First-principles data

According to DFT (LDA), HfSnNbS6 (P3m1) has a density of states within about 0.2 eV of the Fermi energy of 0.280 states/eV per atom.

According to rev-vdW-DF2, GeBi2S4 (R-3m, No. 166) (on the lattice of GeBi2Se4) has a density of states within about 0.2 eV of the Fermi energy of 0.704 states/eV per atom.

At the vdW-DF2 level, FeNbS4 (P-6m2, No. 187) (+4.5% biaxial strain in the (0001) plane) shows a density of states within about 0.2 eV of the Fermi energy of 0.819 states/eV per atom, a spin polarization ratio near the Fermi energy of -26.27 % and a max. atomic spin moment ms of 1.825 Bohr magnetons.

At the vdW-DF level, NaCuB2Te4 (I422, No. 97) (at 2 GPa) shows a density of states within about 0.2 eV of the Fermi energy of 0.096 states/eV per atom.

At the DFT (LDA) level, HfWN2 (P-6m2) (+1% biaxial strain in the (10-10) plane) shows a density of states within about 0.2 eV of the Fermi energy of 0.170 states/eV per atom, a mean magnitude of the group velocity on the Fermi surface of 2.904 10⁵ m/s, a strain-induced change in total energy of 4.625 meV/atom and an average in-plane normal stress (+ tensile, − compressive) of 6.901 GPa.

At the DFT-PBEsol level, ScP (scandium phosphide) (Fm-3m, No. 225) (on the lattice of ScAs) shows a density of states within about 0.2 eV of the Fermi energy of 0.130 states/eV per atom.

According to DFT (LDA), LiZrS2 (R3m, No. 160) has a density of states within about 0.2 eV of the Fermi energy of 0.358 states/eV per atom and a mean magnitude of the group velocity on the Fermi surface of 5.469 10⁵ m/s.

According to SCAN, Fe6GaSn (P-6m2, No. 187) (spins alternating (0001) planes) has a density of states within about 0.2 eV of the Fermi energy of 0.845 states/eV per atom, a spin polarization ratio near the Fermi energy of -7.53 % and a max. atomic spin moment ms of 2.528 Bohr magnetons.